Simulation summary

Cs$_3$KAu$_4$ (#221) by DFT-HSE06 => calculated E$_g$ (direct) 2.106 eV
TaTiWMo (P4mm) by DFT-PBEsol => V/N 16 Å^3/atom
AgBSe$_2$ (#122) by r²SCAN+rVV10 => V/N 19 Å^3/atom
CaMgSi (#186) by rMS-RPBEl => density of states within about 0.2 eV of the Fermi energy 0.070 states/eV per atom